First-principles data

HSE06 on r²SCAN geometries gives an O atom (bonded to 1 In and 3 Zn; 2.58 Å from the defect) at an O vacancy holding two H (charge 0; as two H on metals; the missing O was bonded to 4 In; nearest metals In at 2.1 Å, In at 2.2 Å, In at 2.2 Å, In at 2.3 Å and Zn at 3.5 Å) in amorphous In-Zn oxide (In:Zn = 1:1) (remark: such values missed their lab check; a learned potential made the glass) a C_Q (e²qQ/h) of ¹⁷O of -1.20 MHz.
r²SCAN+rVV10 predicts that EtSH adsorbed on Si0.5Ge0.5(100)-(2×1), with one Cl on each dimer atom (coverage 0.82 per nm², intact) (remark: not checked against measurements; one random arrangement of the alloy) has an adsorbate binding energy E_b (more negative = stronger binding) of -0.25 eV.
r2SCAN predicts that CsCl-type ScAl(110) under a thin melt-quenched Al2O3 layer (layer of 51 atoms per nm², mean of 2 samples, 128 Å² surface cell) (remark: a learned potential made the layer; the bare face reconstructs in this cell) has a mean aluminum–aluminum bond length between added atoms and the underlying surface of 2.75 Å, a d_Al-O (mean, added atom–substrate bonds) of 1.91 Å, a d_Sc-Al (mean, added atom–substrate bonds) of 2.99 Å and a d_Sc-O (mean, added atom–substrate bonds) of 2.18 Å.
HSE06 gives LaRhAs (I4_1md, #109) (after r2SCAN structural relaxation) a v_F (Fermi-surface average) of 5.23 ×10⁵ m/s.
r²SCAN+rVV10 predicts that rutile-type TiO2 with 2 La and 1 Mo substituted on the Ti sublattice per 8-formula-unit cell (lowest-energy configuration found, relaxed to zero stress, space group P1, parent rutile axes with a ≤ b) (remark: this method missed its lab check; the rutile cell is partly reconstructed; the cell is polar, so this may be a frozen ferroelectric's response; undoped rutile TiO2 comes out much too soft) has a soft-mode frequency (E ∥ a) of 70 cm^-1, a soft-mode frequency ω_s in the b direction of 70 cm^-1, a c-axis soft-mode frequency of 262 cm^-1, a soft-mode fraction of the ionic dielectric tensor component ε_ion,aa of 0.24, a soft-mode fraction of the ionic dielectric constant along b of 0.15 and a fractional soft-mode contribution to ε_ion along c of 0.08.
RPBE + Boltzmann transport with electron-phonon scattering gives B2 ScZn (remark: the same calculation in r2SCAN missed its lab check) a phonon-limited electrical resistivity at 295 K of 21.6 micro-ohm cm and a phonon-limited electron mean free path at 295 K, calculated as ρλ divided by the phonon-limited resistivity of 4.98 nm.
PBEsol on rescaled r²SCAN geometries gives a self-supporting film (orientation (100), thickness 0.95 nm) of molybdenum (Mo) (Im-3m, #229) (6 ML thick) (remark: not checked against measurements) an energy per atom relative to the bulk crystal at 0 K of 0.721 eV atom⁻¹ and an effective surface energy γ_eff at 0 K (excess energy per nominal area) of 3.54 J/m2.
optB86b-vdW on r²SCAN geometries predicts that Mg in solid solution in nickel monoaluminide (NiAl) (Pm-3m, #221) (element-rich limits at μ_i = μ_i(pure element) or where a vacancy formation energy reaches zero, other compounds neglected) (remark: the same calculation in r2SCAN missed its lab check; this route is in doubt) has an activation energy for Ni-vacancy-mediated diffusion at equilibrium under Ni-rich conditions, referenced to the most stable site of 6.00 eV, an equilibrium activation energy for diffusion by the Al vacancy mechanism, relative to its most stable site (Ni-rich limit) of 2.59 eV, an equilibrium activation energy for diffusion by the Ni vacancy mechanism, relative to its most stable site (Al-rich limit) of 2.81 eV and an activation energy for Al-vacancy-mediated diffusion at equilibrium under Al-rich conditions, referenced to the most stable site of 3.65 eV.
r²SCAN ΔSCF on HSE06 geometries predicts that a Zn atom (bonded to 5 O at 2.04 to 2.17 Å; 1.7 Å into the amorphous HfO2 from the interface) in a stack of a-HfO2/a-InGaZn4O7 stack (remark: atoms' shifts narrowly missed their lab check; one small model of the interface; includes this model's interface dipole) has a Zn 2p CLS vs. mean BE inside a-InGaZn4O7 of -0.15 eV.
RPBE//rev-vdW-DF2 predicts that AlCl3F(ads) → AlCl2F(ads) + Cl(ads) on Al-terminated Al3Ti(110) (remark: the top lies below the separated reactants or products) has an E_a from the adsorbed reactant of -0.01 eV.
r2SCAN predicts that a self-supporting film (orientation (0001), thickness 2.99 nm) of ruthenium (Ru) (P6_3/mmc, #194) (slab of 14 atomic layers, ordered O adlayer (7.9 atoms/nm²) on the top surface, 300 K, transport along [11-20], projected onto atomic spheres) (remark: a slightly lower magnetic state may exist) has a percentage of ballistic conductance due to states more than 75% localized within 5 Å of the surface of 3 %.
ωB97X-D3(BJ) gives gaseous Hdmpd (name: 2,4-dimethyl-1,3-pentadiene) a CH2 group charge (Hirshfeld) of -0.03 e, a lowest partial atomic charge (Hirshfeld) of any carbon not bound to hydrogen of -0.02 e, a Hirshfeld charge of the most positive C site with no H attached of -0.01 e, a partial charge per CH3 group (Hirshfeld) of 0.03 e and a CH group charge (Hirshfeld) of -0.03 e.